DFT results

According to DFT (r2SCAN), La2MnIr3As4 (space group P-4m2) has an electric field gradient asymmetry η at the manganese nucleus of 0.21.
At the r2SCAN+SOC level, CaY3Ni14 (space group R3m) shows a magnetocrystalline anisotropy constant of 0.020 MJ/m³ and a magnetic anisotropy ΔE of 0.0024 meV per magnetic atom.
At the DFT (r2SCAN) level, recoil-free γ-ray resonance absorption by gold-197 in TaAuZn (space group P4/nmm) shows an Au Mössbauer ΔEQ of -0.08 mm/s, an electric field gradient Vzz at Au of -0.77 ×10²¹ V/m² and an electric field gradient asymmetry η at the gold nucleus of 0.00.
At the r2SCAN+U level, La2Fe2O7 (space group Fd-3m) shows a shear modulus μ of 43.3 GPa, a Young's modulus of 120 GPa and an elastic anisotropy (universal index) of 0.50.
According to r2SCAN+SOC, Zr3Mn2Ag (space group P4/mmm) has a local orbital moment on Mn for spin quantisation along the c axis of -0.005 μB and an orbital contribution to the Mn magnetic moment with spins oriented along the a axis of -0.001 μB.
According to r2SCAN+SOC, Ba3Si4P6 (space group P21/m) (remark: The undoped crystal's own electrons and holes change the coefficient by 10 μV/K or more up to 10¹⁹ per cm³ at 900 K, and the second set's often at heavier doping and lower temperature too. Those values hang on the gap, and on giving electrons and holes the same relaxation time. r2SCAN usually makes a gap too narrow. HSE06 gives these bands a gap of 1.08 eV) has an undoped conductivity σ divided by scattering time τ at room temperature of 2.3e-06 ×10¹⁸ per Ω m s.
According to DFT (r2SCAN), recoil-free γ-ray resonance absorption by iridium-193 in BaLaIr4Ge4 (space group P4/mmm) has an Ir Mössbauer ΔEQ of 0.12 mm/s, an electric field gradient Vzz at Ir of 0.75 ×10²¹ V/m² and an electric field gradient asymmetry η at the iridium nucleus of 0.39.
According to DFT (r2SCAN), Y4AuGe8 (space group Pmm2) has an electric field gradient Vzz at Au of -3.91 ×10²¹ V/m², an electric field gradient asymmetry η at the gold nucleus of 0.68, a magnitude of the Au quadrupole coupling constant of 51.7 MHz and a highest NQR transition frequency for Au of 27.8 MHz.
At the DFT (r2SCAN) level, recoil-free γ-ray resonance absorption by gold-197 in Pt6AuSn (space group P4/mmm) shows an Au Mössbauer ΔEQ of 0.12 mm/s, an electric field gradient Vzz at Au of 1.17 ×10²¹ V/m² and an electric field gradient asymmetry η at the gold nucleus of 0.00.
At the r2SCAN+SOC level, Zr6MnAu2 (space group P-62m) shows a local orbital moment on Mn for spin quantisation along the c axis of 0.007 μB and an orbital contribution to the Mn magnetic moment with spins oriented along the a axis of 0.000 μB.
According to DFT (r2SCAN), non-crystalline Ga18Te82 has a low-frequency dielectric constant of 25.613.
According to DFT (r2SCAN), β-trilithium phosphate has an rms displacement u_rms of O along [100] at T = 298 K of 0.085 angstrom, an rms displacement u_rms of O along [010] at T = 298 K of 0.086 angstrom and a 298 K rms displacement ⟨u_c²⟩^(1/2) of oxygen atoms of 0.086 angstrom.